DFT results

- LaPd2Si2 [I4/mmm]: r²SCAN optical dielectric constant (real part, 633 nm) -2.9, dielectric loss factor ε″ at 633 nm wavelength 8.3
- barium thorium sulfide BaThS$_3$ [Pnma]: r²SCAN+rVV10 calculated direct gap E$_g$,dir with spin-orbit coupling included 2.35 eV
- Li2CeO3 [Cmmm]: r²SCAN with spin–orbit coupling E$_g$ (r2SCAN+SOC) 2.53 eV
- Y3GeO5(OH)3 [P21/m]: r²SCAN hole effective mass along [010] 0.92 mₑ, hole eff. mass (a direction) 4.3 mₑ
- Co3Ni12Pt [P4/mmm]: r²SCAN formation enthalpy -0.01 eV atom⁻¹
- CoIr$_5$Ga$_6$ intermetallic [Cmmm]: r²SCAN average net Bader charge per Co atom 0.01 e, average net Bader charge per Ir atom -0.97 e, average net Bader charge per Ga atom 0.81 e
- Y$_2$Au$_3$Zn$_6$ intermetallic [P$\bar{6}$2m]: r²SCAN mass per unit volume 9.36 g/cm³
- lanthanum iridium phosphide LaIr$_2$P [P6$_2$22]: r²SCAN CIE 1976 lightness 79, a* (CIELAB colour) -2, CIELAB yellow-blue coordinate b* 1, CIELAB chroma 2